- trigonal Ba2S3Sr [P-3m1], lanthanum replacing barium (La_Ba), substitution level 1/18: r²SCAN+D3(BJ)-ATM+SOC (remark: doubtful: it includes the strain energy of another functional's geometry) substitution energy 0.20 eV
- A15 CoV3, rhodium replacing cobalt (Rh_Co), substitution level 1/8: DFT-PBEsol substitution energy -0.34 eV
- 6H-silicon carbide, cadmium replacing silicon (Cd_Si) (site 3 of 3), substitution level 1/24: DFT (LDA) (remark: doubtful: it includes the strain energy of another functional's geometry) substitution energy 5.80 eV
- FeNi2S4 [I41/amd], Mn substituting for Ni, 1 in 8: PET-OMat-S (machine-learned potential) substitution energy -0.58 eV
- TiPdNi2Ge2 [P4mm], Zn substituting for Ge (next to 4 Ni, 4 Pd and 1 Ti), 1 in 8: DFT-HSE06 (remark: doubtful: it includes the strain energy of another functional's geometry) substitution energy 0.69 eV
- monoclinic ZrTiO4 (zirconium titanate) [P2/c], yttrium replacing zirconium (Y_Zr), substitution level 1/4: DFT-r2SCAN substitution energy 2.29 eV
- AlB2-type TaB2 [P6/mmm], Ti substituting for Ta, 1 in 8: PET-OMat-S (machine-learned potential) substitution energy -1.59 eV
- Ga4AlN5 [Imm2], O substituting for N (next to 4 Ga), 1 in 25: MACE-MPA-0+D3(BJ) (machine-learned potential) substitution energy -2.05 eV
- InAsS4 [I-4], P substituting for As, 1 in 5: WC (remark: doubtful: it includes the strain energy of another functional's geometry) substitution energy -1.40 eV
- rhombohedral Cd5MgS2Se4 [R3], zinc replacing cadmium (Zn_Cd) (next to 1 S and 3 Se), substitution level 1/10: PET-OMat-S (machine-learned potential) substitution energy -0.18 eV
- trigonal Al6Cu3Rh [P3m1], indium replacing aluminum (In_Al) (site 1 of 6), substitution level 1/18: DFT-HSE06 substitution energy 0.53 eV
- Y3Cu3Sb4 [I-43d], P substituting for Sb, 1 in 16: DFT-r2SCAN substitution energy -0.01 eV